{"compound": "Rb2ZrCl4Br2(0 1 0) slab", "space_group": "C2/m, no. 12", "system": "slab thickness = 14.5 Å", "method": "optPBE-vdW", "ionization potential [eV]": 7.1}
{"compound": "ThNI", "system": "Br substituting for I in a sheet, 12.5% Br", "method": "TASK", "ionization potential [eV]": 6.2}
{"compound": "SrV2O6(1 1 0) slab", "space_group": "C2/m, no. 12", "system": "slab thickness = 6.7 Å", "method": "r2SCAN meta-GGA", "remark": "doubtful: the cells may differ in a second way, such as a distortion that only some of them made, so their differences needn't come from the stated change", "ionization potential [eV]": 7.0}
{"compound": "CsLi2Sb(1 0 0) slab", "space_group": "Pmmn, no. 59", "system": "slab thickness = 14.3 Å", "method": "r2SCAN meta-GGA", "ionization potential [eV]": 3.5}